{"compound": "zinc antimonide Zn₆Sb", "space_group": "P4/mmm", "method": "r²SCAN", "wavelength of the reflectance dip [nm]": 460, "reflectance at the dip minimum [%]": 65}
{"compound": "SrCu2Sn2", "space_group": "C2/m", "method": "r²SCAN", "wavelength of the reflectance dip [nm]": 700, "reflectance at the dip minimum [%]": 45}
{"compound": "HfNi2As", "space_group": "P63/mmc", "method": "r²SCAN", "wavelength of the reflectance dip [nm]": 460, "reflectance at the dip minimum [%]": 40}
{"compound": "MgTi2Ir2", "space_group": "P4/mbm", "method": "r²SCAN", "wavelength of the reflectance dip [nm]": 420, "reflectance at the dip minimum [%]": 48}
{"compound": "intermetallic YPb₂", "space_group": "Cmcm", "method": "r²SCAN", "wavelength of the reflectance dip [nm]": 400, "reflectance at the dip minimum [%]": 52}
{"compound": "intermetallic Ba₂CuAu₃Al₄", "space_group": "P4̄m2", "method": "r²SCAN", "wavelength of the reflectance dip [nm]": 560, "reflectance at the dip minimum [%]": 63}
{"compound": "intermetallic CaCuBi₂", "space_group": "P4/nmm", "method": "r2SCAN+rVV10", "wavelength of the reflectance dip [nm]": 520, "reflectance at the dip minimum [%]": 28}
{"compound": "Sc2RuGaC", "space_group": "P4/mmm", "method": "r²SCAN", "wavelength of the reflectance dip [nm]": 510, "reflectance at the dip minimum [%]": 44}
{"compound": "intermetallic PrPdIn", "space_group": "P6̄2m", "method": "r²SCAN", "wavelength of the reflectance dip [nm]": 440, "reflectance at the dip minimum [%]": 45}
{"compound": "Au4GeBi", "space_group": "F-43m", "method": "r²SCAN", "wavelength of the reflectance dip [nm]": 570, "reflectance at the dip minimum [%]": 53}
{"compound": "intermetallic MgNi₂Al₃", "space_group": "P4/mmm", "method": "r²SCAN", "wavelength of the reflectance dip [nm]": 470, "reflectance at the dip minimum [%]": 51}
{"compound": "intermetallic Sr₃In₉Al₂", "space_group": "Immm", "method": "r²SCAN", "wavelength of the reflectance dip [nm]": 690, "reflectance at the dip minimum [%]": 64}